Computed values

- amorphous InGaZnO4, O atom (bonded to 3 In and 1 Zn; 3.28 Å from the defect) at an O vacancy holding two H (charge +2; as one H on metal and a hydroxyl; the missing O was bonded to 1 Ga and 3 Zn; nearest metals Zn at 1.8 Å, Zn at 1.9 Å, Zn at 2.7 Å, Ga at 3.1 Å and In at 3.4 Å): HSE06 on r2SCAN geometries (remark: such values missed their lab check; a learned potential made the glass) C_Q (e²qQ/h) of ¹⁷O -3.62 MHz
- amorphous oxide with a metal composition of In:Ga:Zn = 5:1:6, O atom (bonded to 1 In, 1 Ga and 1 Zn; 3.42 Å from the defect) at interstitial H (charge +1; as a hydroxyl; nearest metals Zn at 2.3 Å, In at 2.4 Å, In at 2.5 Å, Zn at 2.6 Å and In at 3.0 Å): LAK on r2SCAN geometries (remark: such values missed their lab check; a learned potential made the glass) C_Q (e²qQ/h) of ¹⁷O 4.54 MHz
- amorphous In-Zn oxide (In:Zn = 1:3), O atom (bonded to 3 In and 1 Zn; 2.91 Å from the defect) at an O vacancy holding two H (charge 0; as two H on metals; the missing O was bonded to 1 In and 3 Zn; nearest metals Zn at 1.9 Å, Zn at 2.1 Å, Zn at 2.2 Å, In at 2.3 Å and Zn at 3.0 Å): HSE06 on r2SCAN geometries (remark: such values missed their lab check; a learned potential made the glass) C_Q (e²qQ/h) of ¹⁷O -2.09 MHz
- amorphous In-Ga-O with In:Ga = 1:5, O atom (bonded to 1 In and 2 Ga; 2.04 Å from the defect) at interstitial H (charge +1; as a hydroxyl; nearest metals In at 2.4 Å, Ga at 2.5 Å, In at 2.6 Å, Ga at 3.0 Å and Ga at 3.4 Å): DFT-r2SCAN (remark: such values missed their lab check; a learned potential made the glass) C_Q (e²qQ/h) of ¹⁷O -4.27 MHz, EFG asymmetry parameter η 0.86
- amorphous In-Ga-Zn oxide (In:Ga:Zn = 2:2:1), O atom (bonded to 3 In and 1 Zn; 3.65 Å from the defect) at interstitial H (charge -1; as a hydroxyl; nearest metals Ga at 2.7 Å, Zn at 2.7 Å, In at 2.9 Å, In at 2.9 Å and In at 3.1 Å): DFT-r2SCAN (remark: such values missed their lab check; a learned potential made the glass; metals trap two of the electrons, and in HSE06 such forms are almost never as stable as charge +1) C_Q (e²qQ/h) of ¹⁷O 1.34 MHz, EFG asymmetry parameter η 0.80
- amorphous Ga2O3, O atom (bonded to 3 Ga; 3.06 Å from the defect) at interstitial H (charge -1; as H on metal; nearest metals Ga at 1.5 Å, Ga at 1.9 Å, Ga at 2.9 Å, Ga at 3.2 Å and Ga at 3.3 Å): LAK on r2SCAN geometries (remark: such values missed their lab check; a learned potential made the glass; usually not the lowest form at this charge) C_Q (e²qQ/h) of ¹⁷O 5.29 MHz
- amorphous oxide with a metal composition of In:Ga:Zn = 3:1:2, O atom (bonded to 1 In, 1 Ga and 1 Zn; 3.12 Å from the defect) at interstitial H (charge -1; as a hydroxyl; nearest metals In at 2.6 Å, In at 2.6 Å, Ga at 2.7 Å, Zn at 2.8 Å and In at 3.1 Å): DFT-r2SCAN (remark: such values missed their lab check; a learned potential made the glass; it may ionize in a larger cell; metals trap two of the electrons, and in HSE06 such forms are almost never as stable as charge +1) C_Q (e²qQ/h) of ¹⁷O 4.67 MHz, EFG asymmetry parameter η 0.53
- amorphous oxide with a metal composition of In:Ga:Zn = 2:1:2, O atom (bonded to 2 In and 2 Zn at 1.94 to 2.45 Å), sample 1, generated by quenching, no defect introduced: LAK on r2SCAN geometries (remark: such values missed their lab check; a learned potential made the glass; the sign means little, as η is near 1) C_Q (e²qQ/h) of ¹⁷O -0.74 MHz